Simulation summary

Q: What does r2SCAN+SOC give for As1 Au1 O3 (space group C2/m) (remark: The undoped crystal's own electrons and holes change the coefficient by 10 μV/K or more up to 10²⁰ per cm³ at 300 K, up to 10²⁰ at 600 K and up to 10²¹ at 900 K, and the second set's often at heavier doping and lower temperature too. Those values, of which some even have their sign reversed, hang on the overlap, and on giving electrons and holes the same relaxation time. r2SCAN can close a real gap. HSE06 gives these bands a gap of 0.30 eV)?
A: The intrinsic electrical conductivity divided by the relaxation time at room temperature is 4.9 ×10¹⁸ per Ω m s, the intrinsic electrical conductivity divided by the relaxation time at 600 K is 9.4 ×10¹⁸ per Ω m s and the intrinsic electrical conductivity divided by the relaxation time at 900 K is 14 ×10¹⁸ per Ω m s.